Within r²SCAN+rVV10, the (1 0 2) facet of Be4SSe4Zn (P21) is found to have a surface energy γ of 0.64 J m-2.
The (0 0 1) facet of ε-molybdic anhydride was studied in PBEsol, where its surface energy γ equals 0.01 J m-2.
The (1 1 0) facet of In2PdRh (Fm-3m) was studied in r²SCAN+rVV10, where its surface energy γ equals 1.24 J m-2.
The (0 1 0) facet of Cd7Hg8O16Pd (P21/c) was studied in r2SCAN, where its surface energy γ equals 0.76 J m-2.
Within r²SCAN+U, the (01-12) facet of AlBe4CuO6 (R-3m) is found to have a surface energy γ of 1.41 J m-2.
The (1 1 -2) facet of BaMnO8P2 (C2/m) was studied in r²SCAN+U, where its surface energy γ equals 0.74 J m-2.
Within r2SCAN, the (0001) surface of Zr2AuN (P63/mmc) is found to have a surface energy γ of 1.73 J m-2.
The (1 0 1) facet of indium monochloride (Cmcm) was studied in r²SCAN+rVV10, where its surface energy γ equals 0.20 J m-2.